Calculated properties

When the reaction Al(iPr-amd)(CH3)2* → Al(iPr-amd)(CH3)* + CH3* on Al-terminated NiAl(100) (iPr-amd: N,N'-diisopropylacetamidinate) is calculated with RPBE//rev-vdW-DF2, the energy of the transition state relative to the gas-phase reactant is 0.74 eV.

When *MoOCl$_4$ → *MoOCl$_3$ + *Cl on Mo(321) predosed with silicon to 5.4 atoms nm⁻² (surface cell area 1.11 nm²) is calculated with RPBE//rev-vdW-DF2 (remark: further bonds break past the saddle), the energy of the transition state relative to the gas-phase reactant is -2.01 eV and the energy of the transition state less that on the clean surface, both relative to the gas is 2.59 eV.

When the reaction ScCp3* → Sc(cyclo[CCHCHCHCH])Cp2* + H* on Al/Sc-terminated Al3Sc(111) precovered with 6.9 H per nm² (2.03 nm² cell) is calculated with RPBE//rev-vdW-DF2 (remark: the surface itself rearranges; the search may have missed a lower arrangement of the layer; any barrier to entering the layer is left out; only an estimate, as no saddle converged), the energy of the transition state relative to the gas-phase reactant is 1.23 eV.

We ran RPBE//rev-vdW-DF2 on the dissociation of adsorbed SiH(CH$_3$)$_3$ into adsorbed SiH(CH$_3$)$_2$ and adsorbed CH$_3$ on Ir(111) bearing 3.1 acetylacetonate ligands per nm² (1.61 nm² cell, acac: acetylacetonate) (remark: the layer has a lower arrangement that the search missed; the layer rearranges into a lower form than its reference; the search may have missed a lower arrangement of the layer; the barrier may be too low, as DFT didn't follow the whole path) and found that its energy of the transition state relative to the gas-phase reactant is 3.82 eV.